Computed values

Task: estimate the r²SCAN result for NbCr3C4 in Pm-3m.
Answer: ΔH_f -0.1 eV per atom

Task: estimate the DFT-LDA result for InAl₃AsBi₃ in Amm2, no. 38 (remark: doubtful: it includes the strain energy of another functional's geometry).
Answer: ΔH_f -0.1 eV per atom

Q: What does GAM give for IrSiS in P2₁/c, no. 14?
A: The ΔH_f is -0.3 eV per atom.

Task: estimate the GGA-PBEsol result for MnIrRhSn in Pmmm, no. 47 (remark: not the ground state).
Answer: ΔH_f -0.2 eV per atom

Q: What does vdW-DF give for CsK₂I₃ in P3̄m1, no. 164?
A: The ΔH_f is -2.0 eV per atom.

Q: What does MS2 give for LiYPtSn in F4̄3m, no. 216?
A: The ΔH_f is -1.0 eV per atom.

Task: estimate the GGA-PBEsol result for MgRh₂AgB in P4/mmm, no. 123.
Answer: ΔH_f -0.2 eV per atom

Q: What does TM give for W3SnSe4Te4 in Pmm2 (remark: doubtful: it includes the strain energy of another functional's geometry)?
A: The ΔH_f is -0.2 eV per atom.

Q: What does DFT-LDA give for Ag₂MgSiS₃Se in Cm, no. 8?
A: The ΔH_f is -0.7 eV per atom.

Q: What does MACE-MPA-0 (machine-learned potential) give for Au₂ZnSiTe₄ in I4̄, no. 82?
A: The ΔH_f is -0.2 eV per atom.

Q: What does PET-OMAD-S (machine-learned potential) give for Ca₄PbTeSe₄ in I4/m, no. 87?
A: The ΔH_f is -1.7 eV per atom.

Q: What does DFT-LDA give for La₂LuY₃Bi₆ in C2/m, no. 12 (remark: doubtful: it includes the strain energy of another functional's geometry)?
A: The ΔH_f is -1.0 eV per atom.

Q: What does r²SCAN give for MgIn2Se3S in P1?
A: The ΔH_f is -1.0 eV per atom.

Task: estimate the PBEsol+SOC result for CsH₂N in P1, no. 1.
Answer: ΔH_f -0.4 eV per atom
In the lab, CsH2N (P4/nmm) shows a formation enthalpy of -28.2 kcal/mol, or -0.306 eV/atom (298 K).

Task: estimate the rSCAN result for ZrCuSn in P6₃mc, no. 186.
Answer: ΔH_f -0.4 eV per atom

Task: estimate the r2SCAN+SOC result for Na₂Al₂Po₃Te in Fmm2, no. 42.
Answer: ΔH_f -0.6 eV per atom

Q: What does r²SCAN give for CaMg₂P₂ in P3̄m1, no. 164?
A: The ΔH_f is -1.1 eV per atom.

Q: What does optB86b-vdW give for Cd₃Pt₄In in I4/mmm, no. 139 (remark: doubtful: it includes the strain energy of another functional's geometry)?
A: The ΔH_f is -0.4 eV per atom.

Q: What does GGA-PBEsol give for ordered Ta₀.₅Nb₀.₅Bi in Pmm2, no. 25?
A: The ΔH_f is 0.4 eV per atom.

Q: What does GGA-PBEsol give for Zn₂HfO₄ in C2/m, no. 12?
A: The ΔH_f is -2.3 eV per atom.

Task: estimate the BLYP result for ordered Mg₀.₂₅Zn₀.₇₅O in P4̄m2, no. 115.
Answer: ΔH_f -2.1 eV per atom

Task: estimate the r2SCAN+rVV10 result for SnSTe in P2₁/c, no. 14.
Answer: ΔH_f -0.3 eV per atom

Q: What does r2SCAN-L give for Ge₃S₂Se in P4/mmm, no. 123 (remark: doubtful: it includes the strain energy of another functional's geometry)?
A: The ΔH_f is -0.2 eV per atom.

Task: estimate the HSE result for Nb6IrPt in Pm-3.
Answer: ΔH_f -0.5 eV per atom